Simulation summary

According to r2SCAN+rVV10, HfI4 adsorbed on wz-CoO(0001) with 5.7 bridging OH nm⁻², as a model of the native oxide on cobalt (1.40 nm² cell) (remark: includes a rearrangement of the surface) has a dipole moment change per cell upon adsorption (positive end outward = positive) of -1.05 e Å and a zero-point energy (ZPE) contribution to the adsorption energy of -0.02 eV.

According to r2SCAN+rVV10, H2 adsorbed on a full inhibitor layer of acetic acid (bound by AcOH → C2H3O2* + ½ H2; 7.2 per nm²) on bare Pt(111) surface (1.67 nm² cell) (remark: a bond of the adsorbed molecule is much longer than in the gas) has a dipole moment change per cell upon adsorption (positive end outward = positive) of 0.03 e Å, a change in work function upon adsorption of -0.04 eV, a zero-point energy (ZPE) contribution to the adsorption energy of 0.13 eV and an entropy of adsorption in the harmonic approximation at 250 °C and 1 bar of -123 J/(mol K).

At the r2SCAN+rVV10 level, bis(ethylcyclopentadienyl)ruthenium adsorbed on W(110), with half a layer of O in threefold hollows (2×1) (1.13 nm² cell) shows a dipole moment change per cell upon adsorption (positive end outward = positive) of 0.46 e Å, a change in work function upon adsorption of -0.75 eV, a zero-point energy (ZPE) contribution to the adsorption energy of -0.01 eV and an entropy of adsorption in the harmonic approximation at 250 °C and 1 bar of -177 J/(mol K).

At the r2SCAN+rVV10 level, H2O adsorbed on a full inhibitor layer of 1-hexyne (bound by BuCCH → C6H9* + ½ H2; 6.3 per nm²) on bare Ru(0001) surface (1.57 nm² cell) shows a dipole moment change per cell upon adsorption (positive end outward = positive) of -0.04 e Å, a change in work function upon adsorption of 0.05 eV, a zero-point energy (ZPE) contribution to the adsorption energy of 0.03 eV and an entropy of adsorption in the harmonic approximation at 250 °C and 1 bar of -88 J/(mol K).

According to r2SCAN+rVV10, tris(acetylacetonato)ruthenium adsorbed on amorphous HfO₂ with 6.7×10¹⁴ OH/cm² (2.39 nm² cell) (remark: one patch of a glass that a learned potential made) has a dipole moment change per cell upon adsorption (positive end outward = positive) of 0.40 e Å, a zero-point energy (ZPE) contribution to the adsorption energy of 0.04 eV and an entropy of adsorption in the harmonic approximation at 250 °C and 1 bar of -251 J/(mol K).

At the r2SCAN+rVV10 level, H2 adsorbed on AlN(0001), with NH2 on three in four of the top Al atoms and NH3 on the rest, carrying the product of Mo(MeCp)(CO)2(NO) → Mo(MeCp)(CO)(NO)* + CO (1.00 nm² cell) (remark: the polar slab has an unscreened field) shows a dipole moment change per cell upon adsorption (positive end outward = positive) of -0.02 e Å, a zero-point energy (ZPE) contribution to the adsorption energy of 0.05 eV and an entropy of adsorption in the harmonic approximation at 250 °C and 1 bar of -67 J/(mol K).

According to r2SCAN+rVV10, H2 adsorbed on a full inhibitor layer of thiophene (bound by thiophene → C4H3S* + ½ H2; 4.7 per nm²) on bare Cu(111) surface (1.48 nm² cell) has a dipole moment change per cell upon adsorption (positive end outward = positive) of -0.01 e Å, a change in work function upon adsorption of 0.02 eV, a zero-point energy (ZPE) contribution to the adsorption energy of 0.04 eV and an entropy of adsorption in the harmonic approximation at 250 °C and 1 bar of -62 J/(mol K).

According to r2SCAN+rVV10, methoxo(methyl)bis(methylcyclopentadienyl)hafnium adsorbed on non-crystalline Si₃N₄ with areal densities of 4.3 F and 4.3 NH per square nanometre (1.16 nm² cell) (remark: one patch of a glass that a learned potential made; the slab has a lower form) has a dipole moment change per cell upon adsorption (positive end outward = positive) of 0.35 e Å, a zero-point energy (ZPE) contribution to the adsorption energy of 0.05 eV and an entropy of adsorption in the harmonic approximation at 250 °C and 1 bar of -213 J/(mol K).

According to r2SCAN+rVV10, RuO4 adsorbed on (NH₂ + H)/Si(100)-(2×1) (1 NH₂ and 1 H per dimer, all NH₂ on the same side of the row) (1.18 nm² cell) (remark: a lower, reacted state exists; an electron probably moves on adsorption) has a dipole moment change per cell upon adsorption (positive end outward = positive) of -0.61 e Å, a zero-point energy (ZPE) contribution to the adsorption energy of -0.01 eV and an entropy of adsorption in the harmonic approximation at 250 °C and 1 bar of -127 J/(mol K).

According to r2SCAN+rVV10, H2 adsorbed on amorphous MoO3 with 4.1 OH per nm² (a model of molybdenum's native oxide), carrying the product of Ru(dmbd)(CO)3 → Ru(dmbd)(CO)2* + CO (1.46 nm² cell) (remark: one patch of a glass that a learned potential made; the precursor's own reaction is doubtful) has a dipole moment change per cell upon adsorption (positive end outward = positive) of 0.34 e Å, a zero-point energy (ZPE) contribution to the adsorption energy of 0.17 eV and an entropy of adsorption in the harmonic approximation at 250 °C and 1 bar of -116 J/(mol K).

At the r2SCAN+rVV10 level, tetrakis(ethylmethylamido)hafnium adsorbed on TiN(111), with a full layer of NH in the places of the next N (1.47 nm² cell) shows a dipole moment change per cell upon adsorption (positive end outward = positive) of -0.02 e Å, a change in work function upon adsorption of 0.03 eV, a zero-point energy (ZPE) contribution to the adsorption energy of 0.04 eV and an entropy of adsorption in the harmonic approximation at 250 °C and 1 bar of -229 J/(mol K).

At the r2SCAN+rVV10 level, bis(acetylacetonato)dioxomolybdenum adsorbed on bare cubic TaN(100), distorted (1.54 nm² cell) (remark: a structure isn't fully relaxed; crowded by its periodic images; the adsorbed molecule has a nearly broken bond; the ideal slab's distortion is peculiar to this cell) shows a dipole moment change per cell upon adsorption (positive end outward = positive) of -0.05 e Å, a change in work function upon adsorption of -0.11 eV, a zero-point energy (ZPE) contribution to the adsorption energy of 0.02 eV and an entropy of adsorption in the harmonic approximation at 250 °C and 1 bar of -302 J/(mol K).

According to r2SCAN+rVV10, H2 adsorbed on amorphous WO3 with 4.1 OH per nm² (a model of tungsten's native oxide), carrying the product of O-H* + Mo(NtBu)2(NMe2)2 → O-Mo(NtBu)2(NMe2)* + HNMe2 (1.46 nm² cell) (remark: one patch of a glass that a learned potential made; the precursor's own reaction is doubtful) has a dipole moment change per cell upon adsorption (positive end outward = positive) of -0.01 e Å, a zero-point energy (ZPE) contribution to the adsorption energy of 0.06 eV and an entropy of adsorption in the harmonic approximation at 250 °C and 1 bar of -80 J/(mol K).

According to r2SCAN+rVV10, tetrakis(ethylmethylamido)hafnium adsorbed on (2×1) oxygen-covered Mo(110) surface (½ ML in threefold sites) (1.12 nm² cell) (remark: crowded by its periodic images) has a dipole moment change per cell upon adsorption (positive end outward = positive) of 0.94 e Å, a change in work function upon adsorption of -1.52 eV, a zero-point energy (ZPE) contribution to the adsorption energy of 0.15 eV and an entropy of adsorption in the harmonic approximation at 250 °C and 1 bar of -311 J/(mol K).

According to r2SCAN+rVV10, H2 adsorbed on disordered RuO2 layer on Ru(0001), with 3.8 OH per nm² (a model of ruthenium's native oxide), carrying the product of MoCl5 → MoCl4* + Cl* (1.57 nm² cell) (remark: a structure isn't fully relaxed; one patch of a glass that a learned potential made; the precursor's own reaction is doubtful) has a dipole moment change per cell upon adsorption (positive end outward = positive) of 0.01 e Å, a change in work function upon adsorption of -0.01 eV, a zero-point energy (ZPE) contribution to the adsorption energy of 0.05 eV and an entropy of adsorption in the harmonic approximation at 250 °C and 1 bar of -68 J/(mol K).

At the r2SCAN+rVV10 level, bis(ethylbenzene)molybdenum adsorbed on a-SiO₂ substrate with 4.1 Si-CH₃ sites per square nanometre (1.45 nm² cell) (remark: one patch of a glass that a learned potential made; the slab may have a lower form) shows a dipole moment change per cell upon adsorption (positive end outward = positive) of 0.01 e Å, a zero-point energy (ZPE) contribution to the adsorption energy of 0.03 eV and an entropy of adsorption in the harmonic approximation at 250 °C and 1 bar of -192 J/(mol K).